Computed values

With HSE06, we obtain for the intermetallic La6AgGa (100) surface [I4/mmm] (thickness t = 8.0 Å) an electronic DOS in a window of about ±0.2 eV centered on the Fermi energy of 0.859 states/eV per atom.
With LDA, we obtain for the intermetallic Au5CuSn6 (10-10) surface [P-31m] (thickness t = 19.3 Å) (remark: doubtful) an electronic DOS in a window of about ±0.2 eV centered on the Fermi energy of 0.410 states/eV per atom.
Calculations on PdNb2S2Se4 [C2/m] with r2SCAN-L yield an electronic DOS in a window of about ±0.2 eV centered on the Fermi energy of 0.165 states/eV per atom.
Calculations on the (10-10) surface of TiPd7Cu4 [P-3m1] (7.4 Å film) with HSE06 yield an electronic DOS in a window of about ±0.2 eV centered on the Fermi energy of 0.318 states/eV per atom.
With GGA-PBEsol, we obtain for the NaCl-type RuH (110) surface (thickness t = 11.2 Å) an electronic DOS in a window of about ±0.2 eV centered on the Fermi energy of 0.700 states/eV per atom.
Calculations on the calcium silver germanide Ca3Ag2Ge4 [C2/m] with BEEF-vdW yield an electronic DOS in a window of about ±0.2 eV centered on the Fermi energy of 0.386 states/eV per atom.
Calculations on the intermetallic AuHf (001) surface [P4/nmm] (thickness t = 6.3 Å) with r²SCAN yield an electronic DOS in a window of about ±0.2 eV centered on the Fermi energy of 1.871 states/eV per atom.
Calculations on the copper iodide Cu2I3 [Cc] with r2SCAN+SOC yield an electronic DOS in a window of about ±0.2 eV centered on the Fermi energy of 0.775 states/eV per atom.
Calculations on a (100) film of intermetallic NbPt6Ni2 (~11 Å thick, indexed on the ordered crystal's axes, outermost Pt replaced by Au) with HSE06 yield an electronic DOS in a window of about ±0.2 eV centered on the Fermi energy of 0.436 states/eV per atom.
Calculations on a (100) film of barium palladium germanide BaPdGe3 (thickness t ≈ 9 Å) with HSE06 (remark: doubtful) yield an electronic DOS in a window of about ±0.2 eV centered on the Fermi energy of 0.314 states/eV per atom.
Calculations on the Sc3SiSe2 (010) surface [C2/c] (thickness t = 5.7 Å) with r²SCAN yield an electronic DOS in a window of about ±0.2 eV centered on the Fermi energy of 0.551 states/eV per atom.
With r²SCAN, we obtain for the intermetallic Hf5Ru4Ni (110) surface [P4/mmm] (thickness t = 6.8 Å) (remark: doubtful) an electronic DOS in a window of about ±0.2 eV centered on the Fermi energy of 0.582 states/eV per atom.
With HSE06, we obtain for the (100) surface of MoPtNi2 [I4/mmm] (5.6 Å film) an electronic DOS in a window of about ±0.2 eV centered on the Fermi energy of 0.548 states/eV per atom.
Calculations on a (100) film of Ca2CuFeO3S (thickness ≈ 8 Å, Al substituted for the outermost Fe) with GGA-PBEsol yield an electronic DOS in a window of about ±0.2 eV centered on the Fermi energy of 0.189 states/eV per atom, a spin polarization near the Fermi level of -60.24 % and a maximum spin magnetic moment on a single atom of 2.876 Bohr magnetons.
Calculations on a (10-10) film of intermetallic TaW6 (parent-cubic {541} orientation, thickness of about 10 Å, with replacement of the outermost tungsten by molybdenum) with EV93 yield an electronic DOS in a window of about ±0.2 eV centered on the Fermi energy of 0.642 states/eV per atom.
With GGA-PBEsol, we obtain for a (10-10) film of calcium lanthanum telluride CaLa2Te3 (parent-cubic {211} orientation, thickness of about 12 Å, with replacement of the outermost lanthanum by yttrium) an electronic DOS in a window of about ±0.2 eV centered on the Fermi energy of 0.792 states/eV per atom.
With LDA, we obtain for the (100) surface plane of zirconium palladium silicide Zr2PdSi2 [Immm] (thickness t = 5.7 Å) an electronic DOS in a window of about ±0.2 eV centered on the Fermi energy of 0.668 states/eV per atom.
With GGA-PBEsol, we obtain for LaNiSi2 [R-3m] an electronic DOS in a window of about ±0.2 eV centered on the Fermi energy of 0.403 states/eV per atom and a mean carrier speed at the Fermi energy of 5.281 10⁵ m/s.
With vdW-DF3-opt1, we obtain for the (110) surface plane of vanadium tungsten silicide VW2Si6 [I4/mmm] (thickness t = 9.0 Å) an electronic DOS in a window of about ±0.2 eV centered on the Fermi energy of 0.647 states/eV per atom.
With GGA-PBEsol, we obtain for the (10-10) surface plane of copper germanide CuGe [P6_3/mmc] (thickness t = 13.1 Å) an electronic DOS in a window of about ±0.2 eV centered on the Fermi energy of 0.435 states/eV per atom.
With TM, we obtain for the intermetallic ScAuAgGa (110) surface [F-43m] (thickness t = 9.2 Å) an electronic DOS in a window of about ±0.2 eV centered on the Fermi energy of 0.511 states/eV per atom.
With vdW-DF-cx, we obtain for the intermetallic Rh2In2Sn (100) surface [P4/mbm] (thickness t = 3.5 Å) an electronic DOS in a window of about ±0.2 eV centered on the Fermi energy of 0.805 states/eV per atom.
With HSE06, we obtain for a (110) film of Pd8In (about 12 Å thick ({100} on the underlying cubic axes)) an electronic DOS in a window of about ±0.2 eV centered on the Fermi energy of 0.767 states/eV per atom.
Calculations on the intermetallic Ti5V7 (10-10) surface [P-3m1] (thickness t = 8.6 Å) with r²SCAN yield an electronic DOS in a window of about ±0.2 eV centered on the Fermi energy of 1.445 states/eV per atom.
With EV93, we obtain for the anticotunnite Mg2Si (001) surface (thickness t = 4.0 Å) an electronic DOS in a window of about ±0.2 eV centered on the Fermi energy of 0.087 states/eV per atom.
With HSE06, we obtain for the (110) surface of LaHfRh2 [P4/mmm] (9.2 Å film) an electronic DOS in a window of about ±0.2 eV centered on the Fermi energy of 0.572 states/eV per atom.
With HSE06, we obtain for the (11-20) surface of LaAgPb [P63mc] (9.7 Å film) an electronic DOS in a window of about ±0.2 eV centered on the Fermi energy of 0.209 states/eV per atom.
With HSE06, we obtain for the (110) surface plane of ruthenium iron iridium silicide RuFeIrSi [F-43m] (thickness t = 6.2 Å) an electronic DOS in a window of about ±0.2 eV centered on the Fermi energy of 0.325 states/eV per atom, a spin polarization near the Fermi level of 6.87 % and a maximum spin magnetic moment on a single atom of 3.642 Bohr magnetons.
With PBEsol+SOC, we obtain for the intermetallic TaRu2Fe (110) surface [Fm-3m] (thickness t = 6.5 Å) an electronic DOS in a window of about ±0.2 eV centered on the Fermi energy of 0.981 states/eV per atom, a maximum spin magnetic moment on a single atom of 2.955 Bohr magnetons and a maximum absolute site-resolved orbital moment m_orb of 0.107 Bohr magnetons.
With r²SCAN, we obtain for intermetallic Mg5Ag4Zn [P4/mmm] an electronic DOS in a window of about ±0.2 eV centered on the Fermi energy of 0.239 states/eV per atom.
With GGA-PBEsol, we obtain for the A15 Cr (001) surface (thickness t = 10.7 Å) an electronic DOS in a window of about ±0.2 eV centered on the Fermi energy of 1.135 states/eV per atom.
Calculations on the (101) surface plane of barium rhodium boride BaRh2B2 [I4/mmm] (thickness t = 11.0 Å) with r²SCAN yield an electronic DOS in a window of about ±0.2 eV centered on the Fermi energy of 0.437 states/eV per atom.